DFT results

Rb2KBP2 (space group C2/c); HSE06 hybrid DFT; theoretical electronic band gap: 2.36 eV
FePd6Cu2 (space group Fmmm); r2SCAN meta-GGA; theoretical electronic band gap: 0.00 eV
Mg2HfO4 (space group C2/m); HSE06 hybrid DFT; theoretical electronic band gap: 5.49 eV
KNiRhS3 (space group P21/m); r2SCAN meta-GGA; theoretical electronic band gap: 0.23 eV
Mg30TiVO32 (space group P4/mmm); HSE06 hybrid DFT; theoretical electronic band gap: 1.89 eV
Cs3NaTh2S6 (space group C2/m); HSE06 hybrid DFT; theoretical electronic band gap: 3.69 eV
MgZr2O5 (space group Cmcm); HSE06 hybrid DFT; theoretical electronic band gap: 6.04 eV
YZr4S8 (space group R-3m); r2SCAN meta-GGA; theoretical electronic band gap: 0.00 eV